Task: estimate the r²SCAN result for Ta segregated at the Σ7 (321)[-111] symmetric tilt grain boundary in fcc Ir (most stable solute configuration, Γ = 1/0.83 atoms/nm²).
Answer: shortest Ta-Ir distance from the solute 2.65 Å, Bader charge of the Ta solute 1.78 e and Voronoi volume of the Ta solute 15.4 Å³